{"formula": "Ga5C", "sg": "P-6m2", "xc": "r2SCAN", "density [g/cm³]": 5.71, "energy above competing phases [meV/atom]": 325, "cohesive energy [eV/atom]": 3.31, "states at Fermi level [per eV per atom]": 0.23}
{"formula": "Cu2PtRuO5", "sg": "P2/m", "xc": "r2SCAN", "formation energy [eV per atom]": -0.81}
{"formula": "FeScGaIrO6", "sg": "P3m1, #156", "xc": "r2SCAN", "formation energy [eV per atom]": -2.02}
{"formula": "barium manganese fluoride Ba2MnF7", "sg": "P2_1/c, #14", "xc": "r2SCAN+U", "remark": "the magnetic order is undecided", "magnetic moment [μB per atom]": 0.40}
{"formula": "copper cobalt oxide CuCo3O4", "sg": "P4_2/mmc, #131", "xc": "r2SCAN+U", "volume [Å³ per atom]": 11.6}
{"formula": "Rb2SCl4", "sg": "I4/mmm, #139", "xc": "r2SCAN+rVV10", "density [g/cm³]": 2.61, "energy above competing phases [meV/atom]": 67, "cohesive energy [eV/atom]": 2.83}
{"formula": "bismuth gallium oxide BiGaO3", "sg": "Pca2_1, #29", "xc": "r2SCAN+U+rVV10", "formation energy [eV per atom]": -1.75}
{"formula": "TaNiGa", "sg": "Cmcm", "case": "no spin", "xc": "r2SCAN", "formation energy [eV per atom]": -0.39}